DFT results

[r²SCAN+rVV10] AlOF in amorphous form, ligand transfer F* + B(CH3)3 → CH3* + BF(CH3)2, which hands CH3 to a top Al atom (originally bonded to 4 F and 2 O), 1.39 nm² cell (remark: one site of one small amorphous model; the starting site has a lower form): r(C-Al) at the TS, bond formed = 2.06 Å, r(B-F) at the TS, bond formed = 1.60 Å, interatomic B-C distance in the activated complex (bond cleaved by the reaction) = 2.01 Å, lower bound on the imaginary frequency of the transition state = 234 cm-1